Simulation summary

According to DD-RSH-CAM, N_O in tungsten trioxide (P21/c) (site 4e (2 × W, mean bond length 1.97 Å)) (remark: a charge may not be stable; the carriers may be the host's own; this method missed its lab check) has a transition level (+6/+5) above Ev of 1.03 eV and a transition level (+6/+5) below Ec of 2.83 eV.

At the DD-r2SCAN level, Te on O's site in bixbyite In2O3 (Ia-3) (net spin 0 μB at charge +4 and 1 μB at charge +3) (remark: it has rearranged away from the named sites; one charge is never the lowest (negative U)) shows a transition level (+4/+3) above Ev of 2.45 eV and a transition level (+4/+3) below Ec of 1.07 eV.

According to G₀W₀@r2SCAN + r2SCAN+rVV10 relaxation energies, Rh_Ge in Ge4SeS3 (P-1) (ordered alloy, 2i site coordinated by 2 S and 1 Se, mean distance 2.48 Å) (remark: a lower state may be missing; less sure for a partly filled d or f shell; not converged with the cell's size; not checked against measurements) has a donor level (+1/0) above Ev of 0.53 eV and an acceptor level (0/-1) above Ev of 0.86 eV.

According to HISS, the C_O-H_i associate in α-alumina (μ_tot(q = 0) = 1 μB, μ_tot(q = -1) = 0 μB) (remark: this method missed its lab check) has an acceptor level (0/-1) above Ev of 4.30 eV and an acceptor level (0/-1) below Ec of 5.14 eV.

At the DFT-r2SCAN level, Sn on Ga's site next to a vacancy of As in zinc-blende GaAs (F-43m) (in its lowest form at each charge) shows a transition level (+2/0) above Ev of 0.41 eV, a ∂(ε(+2/0) − E_VBM)/∂P of -56 meV/GPa and a rate of change with pressure of EC − ET for the (+2/0) level of 167 meV/GPa.

According to DFT-r2SCAN, the Si_Zn-Vac_O associate in zincite (zinc oxide) (μ_tot(q = +3) = 1 μB, μ_tot(q = +2) = 0 μB) (remark: one charge is never the lowest (negative U); the pair isn't bound at some charges; this method missed its lab check) has a triple donor level (+3/+2) above Ev of 0.23 eV and a triple donor level (+3/+2) below Ec of 1.03 eV.

According to DD-RSH-CAM, Sb_Zn in zincblende zinc sulfide (F-43m) has a triple donor level (+3/+2) above Ev of 0.70 eV, a triple donor level (+3/+2) below Ec of 3.39 eV, a double donor level (+2/+1) above Ev of 0.97 eV, a double donor level (+2/+1) below Ec of 3.12 eV, a donor level (+1/0) above Ev of 2.71 eV and a donor level (+1/0) below Ec of 1.39 eV.

At the DFT-HSE06 level, F_Te in zincblende cadmium telluride (μ_tot(q = 0) = 1 μB, μ_tot(q = -1) = 0 μB) (remark: one charge is never the lowest (negative U); it has rearranged away from the named sites) shows an acceptor level (0/-1) above Ev of 0.97 eV and an acceptor level (0/-1) below Ec of 0.54 eV.

At the DD-r2SCAN level, the P_Ge-P_Ge associate in diamond-cubic germanium (Fd-3m) (μ_tot(q = +1) = 1 μB, μ_tot(q = 0) = 0 μB) (remark: the pair isn't bound at some charges) shows a donor level (+1/0) above Ev of 0.34 eV and a donor level (+1/0) below Ec of 0.37 eV.

At the PBEsol on r2SCAN geometries level, an extra Mo atom in amorphous sp²-bonded BN (ground-state site in each structural model, averaged over models) (remark: not checked against measurements; the glass is a bond-switching model; this method may prefer other sites; the guest binds to a flaw of the glass in some cells; inside a band) shows a triple donor level (+3/+2) above Ev of -1.20 eV.

According to DFT-HSE06, Ag_Ba in tetragonal barium titanate (remark: the perfect host is probably unstable at 0 K; less sure for a partly filled d or f shell; the host's gap is unsure) has a transition level (+1/-1) above Ev of 0.91 eV and a transition level (+1/-1) below Ec of 2.44 eV.

At the DFT-HSE06 level, Cu_Si in sinoite (disilicon dinitride oxide) (μ_tot(q = -2) = 1 μB, μ_tot(q = -3) = 0 μB) shows a triple acceptor level (-2/-3) above Ev of 5.60 eV and a triple acceptor level (-2/-3) below Ec of 1.00 eV.

According to DFT-r2SCAN, the Cl_C-Ti_Si associate in 4H-silicon carbide (P63mc) (lowest-energy configuration for each charge state) (remark: the spin is unsure; not checked against measurements) has a double donor level (+2/+1) above Ev of 1.70 eV, a ∂(ε(+2/+1) − E_VBM)/∂P of 8 meV/GPa and a rate of change with pressure of EC − ET for the (+2/+1) level of -6 meV/GPa.

According to DFT-HSE06, Li_Al in GaAlSb2 (P-4m2) (chemically ordered alloy) (remark: spin-orbit coupling matters here, and is left out; may be too deep) has a double acceptor level (-1/-2) above Ev of 0.43 eV and a double acceptor level (-1/-2) below Ec of 0.67 eV.

At the rev-vdW-DF2 level, Te on S's site beside a vacancy of S in the same plane in free-standing monolayer 2H-MoS2 (remark: such values missed their lab check) shows an acceptor level (0/-1) above Ev of 1.58 eV, an acceptor level (0/-1) below Ec of 0.15 eV and a vacuum-referenced (0/-1) charge transition level of -4.58 eV.

At the DFT-HSE06 level, Ge_As in Al2SbAs (P-4m2) (chemically ordered alloy) (remark: spin-orbit coupling matters here, and is left out; may be too deep; not checked against measurements) shows an acceptor level (0/-1) above Ev of 0.20 eV and an acceptor level (0/-1) below Ec of 1.14 eV.

At the DFT-HSE06 level, the Zn_Si-Co_i associate in diamond cubic silicon (μ_tot(q = 0) = 1 μB, μ_tot(q = -1) = 2 μB) (remark: the spin is unsure) shows an acceptor level (0/-1) above Ev of 0.38 eV and an acceptor level (0/-1) below Ec of 0.76 eV.

According to DFT-r2SCAN, Ge on C's site next to Mg on C's site in C (Fd-3m) (in its lowest form at each charge) has an acceptor level (0/-1) above Ev of 3.86 eV, a ∂(ε(0/-1) − E_VBM)/∂P of 10 meV/GPa and a rate of change with pressure of EC − ET for the (0/-1) level of -5 meV/GPa.

At the r2SCAN with HSE06 band edges level, Fe_C in silicon carbodiimide nitride (Aea2) (remark: less sure for a partly filled d or f shell; the host's gap may be too narrow; this method missed its lab check) shows a donor level (+1/0) above Ev of 1.31 eV, a donor level (+1/0) below Ec of 4.46 eV, an acceptor level (0/-1) above Ev of 3.24 eV, an acceptor level (0/-1) below Ec of 2.53 eV, a double acceptor level (-1/-2) above Ev of 4.23 eV and a double acceptor level (-1/-2) below Ec of 1.54 eV.

According to DD-r2SCAN, the La_Zr-P_Si associate in zirconium silicate (I41/amd) (lowest-energy configuration for each charge state) (remark: not checked against measurements) has a donor level (+1/0) above Ev of 0.82 eV, a ∂(ε(+1/0) − E_VBM)/∂P of -7 meV/GPa and a rate of change with pressure of EC − ET for the (+1/0) level of 33 meV/GPa.

At the DD-RSH-CAM level, P_Se in MgZn7Se8 (F-43m) (ordered alloy, 16e site, 3 Zn + 1 Mg neighbours at a mean 2.47 Å) (remark: a lower state may be missing; this method missed its lab check) shows a donor level (+1/0) above Ev of 0.51 eV, a donor level (+1/0) below Ec of 2.69 eV, an acceptor level (0/-1) above Ev of 1.02 eV and an acceptor level (0/-1) below Ec of 2.18 eV.

According to DFT-HSE06, Hf on Al's site next to Sc on Al's site in wurtzite AlN (P63mc) (in its lowest form at each charge) (remark: its two charges lie on unlike sites or axes; not checked against measurements) has an acceptor level (0/-1) above Ev of 5.16 eV, a ∂(ε(0/-1) − E_VBM)/∂P of 2 meV/GPa and a rate of change with pressure of EC − ET for the (0/-1) level of 42 meV/GPa.

At the DFT-HSE06 level, Be_Al in YAl3N4 (Cm) (ordered compound, not a random alloy, Wyckoff site 2a, 4 × N at d_avg = 1.92 Å) (remark: the carriers may be the host's own; a charge may not be stable; the host's gap may be too narrow; not checked against measurements) shows a triple donor level (+3/+2) above Ev of 0.42 eV and a triple donor level (+3/+2) below Ec of 3.31 eV.

According to DD-RSH-CAM, Ta on Al's site in Al7BN8 (Cm) (an ordered alloy, on the 4b site with 4 N neighbours at a mean 1.90 Å) (remark: spin-orbit coupling matters here, and is left out; less sure for a partly filled d or f shell; the carriers may be the host's own; a charge may not be stable) has a double acceptor level (-1/-2) above Ev of 5.34 eV and a double acceptor level (-1/-2) below Ec of 0.55 eV.